Sn_Ga-H complex near the a-Al2O3/a-InGaZnO4 interface, z = 2.5 Å into amorphous InGaZnO4, with z = 0 at interface 2 | HISS (remark: one site in one model; shallow levels aren't counted; includes a wider rearrangement of the stack) | stable charge with the Fermi level at the VBM of amorphous InGaZnO4: 2 e | stable charge with the Fermi level at the CBM of amorphous InGaZnO4: 0.00 e
substitutional In on an Si site near the amorphous SiO2/amorphous InGaZnO4 interface, at a depth of 0.9 Å in amorphous SiO2 from interface 2, 4-fold coordinated by O | HSE (remark: one site in one model; shallow levels aren't counted; includes a wider rearrangement of the stack) | stable charge with the Fermi level at the VBM of amorphous InGaZnO4: 1 e | stable charge with the Fermi level at the CBM of amorphous InGaZnO4: -1 e